Computed values

Crystal  Symmetry  Functional  Remark  Result
BaCdO2  P3121  WC  without LO-TO splitting  top optical phonon 547 cm-1
Co$_{2}$Fe$_{3}$  C2/m  DFT-r2SCAN  -  bulk modulus 196 GPa